Computed values

Formula	Space group	Functional	Remark	Formation energy referenced to the Fm-3m phases of PbSe and SnSe [meV atom⁻¹]
SnPbSe2	P4/mmm	DFT-PBE	doubtful: the cell and its end members may not have kept one structure	6.665